Ga_Al defect near the interface between amorphous Al2O3 and the amorphous InGaZn4O7 beneath it, distance to interface 2 = 0.0 Å, in a-InGaZn4O7, O coordination number 4 by HSE06 (remark: one site in one model; shallow levels aren't counted) => stable charge across the gap of amorphous InGaZn4O7 0.00 e
amorphous In-Ga-Zn-O (In:Ga:Zn = 1:3:2), Ga atom (bonded to 4 O; 3.73 Å from the defect) at an O vacancy (charge 0; the missing O was bonded to 2 Ga and 1 Zn; nearest metals Ga at 1.5 Å, Ga at 1.5 Å, Zn at 2.0 Å, Ga at 2.9 Å and Zn at 3.5 Å) by LAK on r2SCAN geometries (remark: such values missed their lab check; a learned potential made the glass) => quadrupole coupling C_Q of ⁷¹Ga 7.8 MHz